Simulation summary

an O vacancy holding one H in amorphous InGaZnO4 of low density (5.53 g/cm³), charge -1, with H bonded to Zn at 1.59 Å, Zn at 1.94 Å, and 2.79 Å from the nearest O
functional: r2SCAN meta-GGA
remark: a learned potential made the glass; this method's wavenumbers just missed their lab check
maximum harmonic vibrational wavenumber of H: 1569 cm^-1
q$_{Bader}$(H): -0.40 e

α-quartz silicon dioxide (P3$_2$21, trigonal), pair made of C replacing Si and an O interstitial ($\mathrm{C_{Si}}$–$\mathrm{O_{i}}$), charge +1, spin 1/2, about C1 symmetry, nucleus: Si with 4 O at 1.59 to 1.71 Å, 2.44 Å from the atom with the most spin
functional: HSE06 hybrid DFT
remark: the isotropic part lacks core polarization
²⁹Si Fermi contact term: 8.70 MHz
A$_{dip}$(²⁹Si) (A∥ = A$_{iso}$ + 2A_dip): -0.63 MHz

Si$_2$Cl$_6$ over W(110) half covered by a (2×1) O adlayer in threefold hollows, molecular adsorption, coverage 0.88 nm⁻²
functional: rev-vdW-DF2
remark: not checked against measurements; at best metastable, as a reacted form is lower in r2SCAN+rVV10
electronic adsorption energy ΔE$_{ads}$, exothermic negative: -0.59 eV

aqueous conversion of [YF(H2O)7]²⁺ (dodecahedral, singlet) to [YF(H2O)6]²⁺ (pentagonal bipyramidal, singlet), water in the balanced reaction taken as liquid
functional: PBE0-D3(BJ)/SMD//B3LYP-D4 with no outer waters
remark: not checked against measurements
standard ΔG at 25 °C: 9.6 kJ/mol

an isolated pair of neutral Li and Cl atoms, lowest electronic state found, spin-unrestricted
functional: scalar-relativistic CCSD(T)
remark: less sure, as one determinant describes the pair poorly; unlike r2SCAN's
number of unpaired electrons (n$_α$ − n$_β$) at r = 0.1 Å: 0.00

gas-phase dissociative electron attachment e⁻ + PCl2(OSiMe3) → PCl(OSiMe3)⁻ + Cl
functional: r²SCAN-D4//ωB97X-D3(BJ)
remark: not checked against measurements
E$_{th}$ (thermochemical, 0 K): 2.63 eV

Σ75 (7-51)[11-2] symmetric tilt grain boundary in diamond-cubic C
functional: r2SCAN meta-GGA
remark: not checked against measurements
separation work with plain, relaxed crystal surfaces as the final state: 8.44 J m-2
single-crystal cleavage work parallel to the boundary planes: 11.52 J m-2

wurtzite Zn$_{0.67}$Mg$_{0.33}$O doped with 8.33% Sr on the cation sites, unstressed, disorder represented by a single Zn$_{28}$Mg$_{16}$Sr$_4$O$_{48}$ quasirandom cell
functional: r²SCAN+rVV10
average Bader charge of Zn: 1.27 e
average Bader charge of Mg: 1.73 e
average Bader charge of Sr: 1.52 e
average Bader charge of O: -1.45 e

a-Si$_3$N$_4$ surface model with 4.3 NH$_2$ sites and 4.3 NH sites per nm², etch step (*N)3Si(NH2) + HF(g) → (*N)3SiF + NH3(g) (HF replacing NH2), scission of the 1.72 Å bond at the Si with starting Si-N bonds of 1.72, 1.75, 1.77 and 1.77 Å, in-plane cell area 1.16 nm²
functional: r²SCAN+rVV10
remark: its edge-sharing tetrahedra may be unusually reactive; one patch of a glass that a learned potential made; one site of one small amorphous model; the surface is metastable, as it has a lower form
vacuum-referenced energy of the slab's highest occupied state after reaction and desorption of any volatile product: -4.72 eV
vacuum-referenced energy of the slab's lowest unoccupied state after reaction and desorption of any volatile product: -0.86 eV
change in outward dipole moment per cell after the reaction step and removal of any gaseous product, relative to the surface before the step: -0.14 e Å

α-Al2O3 (R-3c), N on O's site, charge 0, spin 1/2, about C2 symmetry, nucleus: Al with 5 O at 1.84 to 2.02 Å and 1 N at 2.02 Å, 2.02 Å from the atom with the most spin, mean of 2 alike
functional: HSE06 hybrid DFT
remark: the isotropic part lacks core polarization
²⁷Al Fermi contact coupling A$_{iso}$: 5.43 MHz
axial hyperfine coupling constant b of ²⁷Al with A∥ = a + 2b: 3.76 MHz

Al2Ti (Cmmm), (111) top surface, current along [10-1], single crystal with fully diffuse surfaces, with the a axis shorter than b
functional: r²SCAN + a Boltzmann size-effect model
remark: not checked against measurements; its bulk resistivity comes from a calculation that missed its lab check
square-wire resistivity at 295 K and 5 nm linewidth: 60.6 μΩ cm
square-wire resistivity at 295 K and 10 nm linewidth: 38.6 μΩ cm
square-wire resistivity at 295 K and 20 nm linewidth: 27.4 μΩ cm

pair of neutral Si and Tc atoms in vacuum, lowest of the calculated electronic states
functional: scalar-relativistic r²SCAN
highest occupied orbital eigenvalue ε$_H$ at 1.8 Å: -4.61 eV
highest occupied orbital eigenvalue ε$_H$ at 2 Å: -4.87 eV

surface decomposition of SiCl$_3$CH$_3$* to SiCl$_2$CH$_3$* + Cl* on the Si termination of tetragonal-phase MoSi$_2$(112)
functional: rev-vdW-DF2
Si-Cl bond length in the transition state (breaking bond): 2.19 Å
ν‡ (magnitude of the imaginary frequency, fixed slab): 80 cm^-1
net adsorbate charge at the transition state from Bader analysis: -0.32 e
zero-point energy correction to the forward activation energy: -0.02 eV

cluster of 3 Ag atoms on Ir(111), unreacted with the surface
functional: RPBE
remark: the same calculation in r2SCAN+rVV10 missed its lab check
energy of the heaped or upright form less the flat-lying form: 0.71 eV

OH⁻-induced Ge–Ge cleavage of GeH$_2$F-GeH$_3$ in water (cluster model for Ge), 3 additional explicit H₂O, etchant at 1 mol L⁻¹, associative reaction path
functional: ωB97M-V/C-PCM//B3LYP-D4
remark: this method missed its lab check; the change with temperature is unreliable; ωB97M-V's barriers for Ge and SiGe are far above those from measured etch rates
log10 of the reaction rate per bond in 1/s from the Eyring equation at 80 °C with 1 M etchant: 1.5

reaction EtCpH* → (EtCp)* + H* on Si-terminated IrSi(011) (axes b < a < c), EtCpH: 1-ethylcyclopentadiene
functional: r²SCAN+rVV10//rev-vdW-DF2
remark: not checked against measurements
reaction energy at infinite separation of the adsorbed species: 0.24 eV

substitutional nitrogen impurity (N_O) in an amorphous oxide of In and Ga in the atomic ratio 1:5, on a threefold-coordinated O site with Ga neighbors at 1.83, 1.95 and 1.95 Å in the pristine host
functional: HSE06 (relaxed in HSE06)
remark: a learned potential made the glass; not checked against measurements, and a related check on crystals missed; one site in one model
reaction energy for filling the oxygen vacancy with ½N$_2$ (charge state 0 → -1, Fermi level at the CBM, negative if favorable): -0.26 eV
reaction energy for filling the oxygen vacancy with ½N$_2$ (charge state +2 → -1, Fermi level at the CBM, negative if favorable): -0.32 eV

one Ir atom on free-standing pristine monolayer h-BN, at 2% biaxial tension
functional: HSE06+rVV10 on r²SCAN+rVV10 geometries
remark: not checked against measurements; assumes that the spin changes freely
through-plane migration barrier across the sheet from the landing site: 4.57 eV

the gas-phase dissociation C2F5I → C2F5 + I, parent molecule: pentafluoroiodoethane
functional: r²SCAN-D4//ωB97X-D3(BJ)
remark: not checked against measurements
bond dissociation energy D_0: 2.11 eV

gaseous VCl
functional: r²SCAN-D4//PBE0-D3(BJ)
energy of the broken-symmetry triplet relative to the quintet: 82.4 kJ/mol

adsorbate-free anatase TiO$_2$(001), etch step CH3Cl(g) → CH3 (on 1 O) + Cl (on 1 Ti) (CH3Cl breaking its C-Cl bond), surface unit cell of 1.28 nm²
functional: r²SCAN+rVV10
remark: not checked against measurements
activation energy from the adsorbed state: 0.84 eV
transition-state energy relative to the separated reactants: 0.21 eV
energy barrier for the back reaction: 1.70 eV

unsupported 5-cation-layer HfO$_2$ (201) slab cleaved from the antipolar Pbca phase, orientation given in the axes of a 10.0 × 5.2 × 5.0 Å cell, both faces clean
functional: r²SCAN+rVV10
remark: not checked against measurements; it may have no barrier to the lower form; only metastable
distance between cation planes 1 and 2, counting from the side with the higher vacuum potential: 1.366 Å
distance between cation planes 2 and 3, counting from the side with the higher vacuum potential: 2.013 Å
distance between cation planes 3 and 4, counting from the side with the higher vacuum potential: 1.726 Å
distance between cation planes 4 and 5, counting from the side with the higher vacuum potential: 1.677 Å

non-crystalline In-Ga oxide of metal composition In:Ga = 1:1, O atom (bonded to 1 In and 2 Ga; 2.76 Å from the defect) at an O vacancy holding one H (charge -1; as H on metal; the missing O was bonded to 3 In; nearest metals In at 1.6 Å, In at 2.1 Å, Ga at 3.1 Å, In at 3.5 Å and In at 3.6 Å)
functional: r2SCAN meta-GGA
remark: not checked against measurements; a learned potential made the glass; it may ionize in a larger cell; metals trap two of the electrons, and in HSE06 such forms are almost never as stable as charge +1; without the cell's charged background, about 0.2 eV higher per unit of positive charge; with the core hole its sign may differ
O 1s XPS binding energy shift (initial-state approximation) referenced to the mean of all O sites in the defect-free film: 0.54 eV
initial-state O 1s core-level binding energy shift relative to the same atom in the defect-free structure: 0.20 eV

pair of neutral Nb and La atoms in vacuum, lowest state found, referenced to the free atoms
functional: scalar-relativistic LDA
remark: not checked against measurements
V(r = 0.35 Å): 8680.1 eV
V(r = 0.4 Å): 5964.9 eV
V(r = 0.45 Å): 4285.5 eV
V(r = 0.5 Å): 3169.8 eV
V(r = 0.6 Å): 1799.3 eV
V(r = 0.7 Å): 1035.3 eV